ωB97X-D3(BJ) predicts that the product complex of the gas-phase protolysis Ru(acac)2(CO)2 + HCl → Ru(acac)Cl(CO)2 + Hacac (singlet; Hacac: acetylacetone (enol), acac: acetylacetonate) has a hydrogen–oxygen distance for the bond that the reaction forms of 1.00 Å and a H–O Mayer BO (bond made in the reaction) of 0.90.
ωB97X-D3(BJ) predicts that the transition state of the gas-phase reaction MoCp2 + B(OH)(OSiH3)2 → MoH(OB(OSiH3)2)Cp2 (singlet path; second reactant: a molecular model of boron's hydroxyl; surface modeled: silica) has a breaking H–O bond length of 1.25 Å, an order of the breaking hydrogen-oxygen bond from Mayer analysis of 0.36, a d(Mo–H) of the forming bond of 1.79 Å, a MBO of the forming Mo–H bond of 0.47, a d(Mo–O) of the forming bond of 2.23 Å and a MBO of the forming Mo–O bond of 0.22.
ωB97X-D3(BJ) gives the gas-phase addition MoO2(acac)2 + H2O → MoO(acac)2(OH)2 (acac: acetylacetonate) a d(H–O) of the broken bond in the product of 1.91 Å.